With PBEsol, we obtain for orthorhombic TiW4C5 (Amm2, no. 38) a volume of 10.3 Å3/atom.
Calculations on hexagonal ordered Ti0.75Zr0.25 (P-6m2, no. 187) with r2SCAN-L yield a volume of 18.8 Å3/atom.